DFT results

* InGaZnO4 in a low-density amorphous state at 5.53 g/cm³, O atom (of a hydroxyl; neighbours Ga at 2.03 Å (which has 5 O), In at 2.08 Å (4 O); H at 0.981 Å; 0.98 Å from the defect) at interstitial H (charge +1; as a hydroxyl; nearest metals Ga at 2.4 Å, In at 2.7 Å, Ga at 2.8 Å, Zn at 2.9 Å and In at 3.5 Å): HSE06 ΔSCF on r2SCAN geometries (remark: a learned potential made the glass; without the cell's charged background, about 0.2 eV higher per unit of positive charge) O 1s core-level binding energy shift relative to the O average in the defect-free film 2.08 eV